1. polar orthorhombic hafnium oxide (#29), complex formed by an Al dopant on a Hf site and the H interstitial, charge -1, spin 1/2, about C1 symmetry, nucleus: Hf with 7 O at 2.05 to 2.44 Å, with the most spin: r2SCAN on HSE06 geometries (remark: hardly checked against measurements for such a metal; this charge is never the stable one; the electron may be partly the host's own; the orbital term is left out, and may be large; the isotropic part lacks core polarization) isotropic ¹⁷⁷Hf hyperfine coupling a -7.65 MHz, axial ¹⁷⁷Hf hyperfine coupling b (A∥ = a + 2b) 4.86 MHz